[hybrid DFT (HSE06)] LaScP2 (space group R-3m) (remark: doubtful: it includes the strain energy of another functional's geometry): formation energy = -1.68 eV atom⁻¹
[DFT (PBEsol)] NbMnGaC (space group P-6m2): formation energy = -0.35 eV atom⁻¹
[DFT (r2SCAN)] Cu4Se3 (space group I41/amd): formation energy = -0.01 eV atom⁻¹
[DFT (r2SCAN)] TiPt3Cu2 (space group Cmmm): formation energy = -0.62 eV atom⁻¹